Mg-Zr-Cu compound MgZrCu$_{3}$ [Cmcm]; r2SCAN meta-GGA; absolute value of eQV_zz/h at the zirconium nucleus 24.8 MHz; highest-frequency Zr NQR line 7.43 MHz
Fe6Zn2Al [C2/m]; r2SCAN meta-GGA; absolute value of eQV_zz/h at the aluminum nucleus 5.41 MHz; highest-frequency Al NQR line 1.62 MHz
AlBa$_{4}$O$_{8}$Sb [Cmmm]; r2SCAN meta-GGA; absolute value of eQV_zz/h at the antimony nucleus 76.5 MHz; highest-frequency Sb NQR line 22.9 MHz
C18H16BrNO4 [P21]; r2SCAN+rVV10; absolute value of eQV_zz/h at the bromine nucleus 582 MHz; highest-frequency Br NQR line 291 MHz
La-Zn-In compound La$_{3}$ZnIn$_{2}$ [P4/mmm]; r2SCAN meta-GGA; absolute value of eQV_zz/h at the indium nucleus 118 MHz; highest-frequency In NQR line 19.6 MHz
Cr-Zn-Al compound Cr$_{2}$Zn$_{2}$Al$_{7}$ [C2/m]; r2SCAN meta-GGA; absolute value of eQV_zz/h at the zinc nucleus 15.6 MHz; highest-frequency Zn NQR line 4.56 MHz
AlHO$_{4}$Si [P2$_{1}$/c]; r2SCAN meta-GGA; absolute value of eQV_zz/h at the hydrogen nucleus 0.173 MHz; highest-frequency H NQR line 0.132 MHz; EFG tensor eigenvalue V$_{zz}$ for Si 3.49 ×10²¹ V/m²; quadrupole asymmetry parameter for silicon 0.91
Sr-Zn-Sn compound SrZn$_{3}$Sn$_{3}$ [R$\bar{3}$m]; r2SCAN meta-GGA; absolute value of eQV_zz/h at the zinc nucleus 7.32 MHz; highest-frequency Zn NQR line 2.15 MHz; EFG tensor eigenvalue V$_{zz}$ for Sn 16.2 ×10²¹ V/m²; quadrupole asymmetry parameter for tin 0.60